First-principles data

- hexagonal Be2Hf intermetallic (P6/mmm, No. 191), (11-20) slab, 11.3 Å film: MACE-MPA-0 (machine-learned potential) γ_surf 2.11 J m-2
- hexagonal Pt5Al intermetallic (P-62m, No. 189), (10-10) slab, 12.4 Å film: r2SCAN average nearest-neighbor distance ⟨dNN⟩ 2.618 angstrom, distance between the top and bottom atomic planes of the slab 11.00 angstrom, min. internuclear distance 2.472 angstrom
- CoPt2Ni3 (P3m1), (11-20) surface, 7.9 Å film: PBEsol N(E) within ~0.2 eV of EF 1.486 states/eV per atom, spin polarization ratio near the Fermi energy -69.47 %, highest spin magnetic moment among all atomic sites 2.011 μ_B
- tetragonal Sr2Zn3Al5 intermetallic (P-4m2, No. 115), neutral antisite Zn on the Al sublattice (Zn_Al) (site 2 of 4), 30-atom cell: PBEsol (remark: doubtful) N(E) within ~0.4 eV of EF 0.366 states/eV per atom